{"compound": "Ta diffusion along the coincidence interface of Rh(111) with N-terminated TiN(111)", "system": "matched at 16:13 surface cells, rotated by 13.9°, TiN strained by -0.4% and -0.4%", "method": "DFT-r2SCAN", "remark": "this method missed its lab check; an idealized interface", "Ta_Rh–V_Rh pair migration barrier along [-101] [eV]": 2.37, "Ta_Rh–V_Rh pair migration barrier along [1-21] [eV]": 2.37}